With HSE06, we obtain for the (10-10) surface of Sc3FeGa3Sn2 [P-62m] (12.0 Å film) a density of states within about 0.2 eV of the Fermi level of 0.362 states/eV per atom.
With HSE06, we obtain for ZrAuGa2 [P4/mmm] a density of states within about 0.4 eV of the Fermi level of 0.315 states/eV per atom.
Calculations on FeNi3P2 [C2/c] with PBEsol yield a density of states within about 0.4 eV of the Fermi level of 0.473 states/eV per atom.
With HSEsol, we obtain for TlCuTiTe3 [P21/m] a calculated smallest direct gap of 0.636 eV.
Calculations on Ti3W3Al2 [R32] with SevenNet-l3i5 (machine-learned potential) yield a bulk modulus of 169 GPa.
With GFN1-xTB (tight binding), we obtain for TiMoS₄ [P-6m2] (remark: doubtful: it relaxed to a cell whose proportions differ from the given one's by over 8%) an elastic constant C33 of 81.59 GPa, an elastic constant C44 of 3.42 GPa and a Poisson's ratio (Hill average) of 0.349.
With r2SCAN, we obtain for In substituting for Cd (next to 2 Se and 2 Te) in MgCd2SeTe2 [Imm2] (1 in 10) a substitution energy of 1.03 eV.
With HSE06, we obtain for the (11-20) surface of Pt2SnBi [P-6m2] (10.6 Å film) (remark: doubtful) a density of states within about 0.2 eV of the Fermi level of 0.365 states/eV per atom.
Calculations on the (100) facet of TaGa₂Al [I4/mmm] (3.8 Å slab) with HSE06 (remark: doubtful: it includes the strain energy of another functional's geometry) yield a surface energy of 1.88 J/m².
With optB88-vdW, we obtain for Zr3Ti4As4 [Immm] (remark: doubtful: it includes the strain energy of another functional's geometry) an energy of formation of -0.87 eV per atom.
With MS-B86bl, we obtain for the (100) facet of Hf₂Ti₄In₃ [C2/m] (20.7 Å slab) (remark: doubtful: it includes the strain energy of another functional's geometry) a surface energy of 1.68 J/m².
With GAM, we obtain for Br_Te (next to 4 Cd) in MgCd₅S₄Te₂ [P3m1] (sublattice concentration 1/8) (remark: doubtful: it includes the strain energy of another functional's geometry) a substitution energy of -0.47 eV.
With vdW-DF-cx, we obtain for an atomically thin sheet of PbCdI₄ [C2/m] (layer count 1) a hole mass (harmonic mean over directions) of 0.834 m_e.
With HSE06, we obtain for Y₂NiZn [Fm-3m] an energy of formation of -0.35 eV per atom.
Calculations on CaTiIrGa [F-43m] with PBEsol yield a shear modulus (Hill average) of 51.65 GPa, a Young's modulus (Hill average) of 137.3 GPa, an elastic constant C11 of 188.2 GPa, an elastic constant C12 of 107.5 GPa, an elastic constant C44 of 60.92 GPa and a Poisson's ratio (Hill average) of 0.330.
Calculations on HgZn₂S₂Te [Imm2] with PET-MAD-S 1.6 (machine-learned potential) yield a lowest optical phonon at the zone centre (negative if imaginary) of 37.12 cm⁻¹.